Computed values

Crystal  System  Functional  Average net atomic charge (Bader) per W atom bonded to it before the recoil is applied [e]
surface obtained by adding 28.3 H atoms per nm² to bare W(110)  recoil ejection of WH from the surface, WH kicked as a whole normal to and out of the surface, 10 W-W and 4 W-H bonds to the surface, W lying 1.73 Å below the top atom, 0.85 nm² lateral cell, 0 K  r²SCAN  0.30